Simulation summary

Calculations on gaseous ZrF2Cl2 (name: dichlorodifluorozirconium) with binary-encounter-Bethe (BEB) theory on G0W0 levels//ωB97X-D3(BJ) (remark: not checked against measurements) yield a total cross section for ionization by electron impact at 200 eV of 10.2 Å², a total cross section for ionization by electron impact at 500 eV of 6.22 Å² and a total cross section for ionization by electron impact at 1000 eV of 3.83 Å².
Calculations on Mg diffusion along the Σ3 (111)[1-10] symmetric tilt grain boundary in fcc Cu with r²SCAN (remark: this method missed its lab check) yield an excess energy of Mg on a substitutional site over the most favorable Mg configuration there of 0.00 eV and an energy of the Mg–vacancy complex on Cu sites above the most stable Mg configuration there of 1.00 eV.
With rev-vdW-DF2, we obtain for the reaction Ru(tmm)(CO)3* → Ru(CO)3* + tmm* on Ru(10-15) precovered with 2.4 tmm per nm² (1.69 nm² cell, tmm: trimethylenemethane) (remark: this method missed its lab check on clean surfaces' barriers; the barrier may be far too high, as the path may not begin at the reactant's lowest pose) an apparent activation barrier, referenced to the gas-phase reactant of -2.63 eV.
With r²SCAN, we obtain for an O atom (bonded to 3 Ga; 2.04 Å from the defect) at an O vacancy (charge +2; the missing O was bonded to 3 Ga; nearest metals Ga at 2.1 Å, Ga at 2.4 Å, Ga at 3.0 Å, Ga at 3.1 Å and Ga at 3.6 Å) in amorphous indium-gallium oxide (1:5 In:Ga) (remark: not checked against measurements; a learned potential made the glass; includes a lasting rearrangement of the glass; without the cell's charged background, about 0.2 eV higher per unit of positive charge; with the core hole its sign may differ) a ΔEB(O 1s, initial state) with respect to the pristine-film O average of 0.57 eV and an initial-state O 1s core-level binding energy shift relative to the same atom in the defect-free structure of -0.03 eV.
With PBE0-D3(BJ) on r2SCAN+rVV10 geometries, we obtain for one N2 molecule in a-As2Se3 (closest guest–host pair N···Se at 2.86 Å, in one cell's bottleneck centred 2.44 Å from the nearest atom of the glass without the guest) (remark: not checked against measurements; a learned potential made the glass; the top is approximate, as no saddle converged) an overall permeation barrier along the optimal minimum-energy path (MEP) through the glass, referenced to the isolated gas species of 0.54 eV and an energy barrier for diffusion along the easiest path through the glass (highest point minus lowest-energy site) of 0.74 eV.
Calculations on the aqueous reaction HOOCCOOH + Ge(OH)3(OSiH3) → Ge(OH)3(OC(O)(C(O)(OH))) + SiH3(OH) (undissociated solutes at 1 mol L⁻¹ in pure water, no explicit solvent molecules) with ωB97M-V/SMD//B3LYP-D4 (remark: checked against only a few measurements) yield a G(products) − G(reactants) at 25 °C of 11.4 kJ mol⁻¹ and a reaction electronic energy of 3.9 kJ mol⁻¹.
Calculations on the band of the symmetric P-H stretch of PH2 bonded to Ge (one mode per cell) at the reacting site after the step PH3(g) → PH2* + H* (at the two atoms of one dimer (bare Ge and bare Ge)) on germanium (001) (clean, 2x1 reconstruction) (cell area 2.6 nm²) with rev-vdW-DF2 (remark: the product may have lower forms) yield an average length of the stretching bonds of 1.438 Å.
With LAK on r2SCAN geometries, we obtain for an O atom (bonded to 3 Ga; 2.96 Å from the defect) at interstitial H (charge +1; as a hydroxyl; nearest metals Ga at 2.4 Å, Ga at 2.4 Å, Ga at 2.6 Å, Ga at 2.9 Å and Ga at 2.9 Å) in amorphous gallium-zinc oxide (2:1 Ga:Zn) (remark: such values missed their lab check; a learned potential made the glass; includes a lasting rearrangement of the glass) a ¹⁷O NMR quadrupolar coupling parameter C_Q of 5.19 MHz.
Calculations on one Sn adatom on the H-saturated 4H-SiC(0001) surface, a single H on each topmost Si atom with r2SCAN+rVV10 (remark: this method missed its lab check on metal adatoms) yield a ΔE_ads from the free atom (negative = exothermic) of -0.516 eV.
Calculations on a shorted capacitor of polar (Pca21) HfO2 (111) between Ru(0001) electrodes (6 cation planes thick, hcp Ru strained to fit the film, abrupt single-domain model, polarization counted from cubic fluorite, polarized from bottom to top, with one O vacancy just under cation plane 2 from the bottom (by its place in the cubic fluorite), on a site that is threefold in the bulk, one per 45 Å², neutral cell) with PBEsol with a finer k-mesh on r2SCAN+rVV10 geometries (remark: not checked against measurements; includes a local reversal of the film's polarization; the defect may be spread over several sites; includes a slide or shear of the stack) yield a vacancy formation energy E_f (O2 reference at 0 K, no correction) of 4.85 eV.
With rev-vdW-DF2//r2SCAN+rVV10, we obtain for the reaction O-H* + O-Zr(C5H5)(NMe2)2* → (O)2Zr(C5H5)(NMe2)* + HNMe2 (later ligand exchange; following O-H* + ZrCp(NMe2)3 → O-Zr(C5H5)(NMe2)2* + HNMe2; the grafted Zr is bonded to two O of the surface) on hydroxylated monoclinic HfO2(-111), with 2.3 terminal OH and 2.3 bridging OH per nm² (1.31 nm² cell) (remark: r2SCAN+rVV10 missed its lab check on barriers; a higher saddle may lie on the way) an activation energy of 1.11 eV, an Ea,rev (from adsorbed products) of 0.41 eV and an overall activation energy, largest rise from any state to a later one, with desorption included of 1.20 eV.
Calculations on an O atom (bonded to 4 In; 2.80 Å from the defect) at interstitial H (charge -1; as H on metal; nearest metals In at 1.8 Å, In at 2.2 Å, In at 2.8 Å, In at 3.0 Å and In at 3.3 Å) in amorphous In-Zn oxide (In:Zn = 5:1) with r²SCAN (remark: such values missed their lab check; a learned potential made the glass; the structure isn't a minimum in HSE06; usually not the lowest form at this charge) yield a ¹⁷O NMR quadrupolar coupling parameter C_Q of -1.92 MHz and an EFG asymmetry parameter η of 0.35.
Calculations on a single interstitial In atom in a-Zn2SiO4 (ground-state site in each structural model, averaged over models) with HSE06 on r2SCAN geometries (remark: not checked against measurements; a learned potential made the glass; a charge between them is left out, as it didn't stay on the guest) yield a charge-state transition level (+3/+1) referenced to the VBM of 2.73 eV.
Calculations on [Bi(C3H4N2)(H2O)7]³⁺ + C3H4N2 ⇌ [Bi(C3H4N2)2(H2O)6]³⁺ + H2O in water (ligand, in any protonation state: pyrazole) with PBE0-D3(BJ)/SMD//B3LYP-D4 with 12 explicit outer waters (remark: the same calculation in ωB97M-V/SMD missed its lab check; the method's mean absolute error on like measurements is 3.3 log units) yield a binding constant expressed as log10 K at 25 °C of 1.5.
Calculations on gaseous NiMe2(cod) (name: (1,5-cyclooctadiene)dimethylnickel) with PBE0-D3(BJ)//ωB97X-D3(BJ) (remark: not checked against measurements) yield an IE_ad (rearranged cation structure) of 4.92 eV and an anion vertical electron detachment energy (VEDE) of 1.90 eV.
With LAK on r2SCAN geometries, we obtain for a Zn atom (bonded to 4 O; 3.54 Å from the defect) (the higher in coupling of 2 such) at an O vacancy (charge +2; the missing O was bonded to 1 In and 2 Zn; nearest metals Zn at 2.0 Å, In at 2.1 Å, Zn at 2.4 Å, Zn at 3.4 Å and Zn at 3.4 Å) in amorphous indium-zinc oxide (1:1 In:Zn) (remark: such values missed their lab check; a learned potential made the glass; includes a lasting rearrangement of the glass) a ⁶⁷Zn quadrupole coupling C_Q (eQV_zz/h) of 21.8 MHz.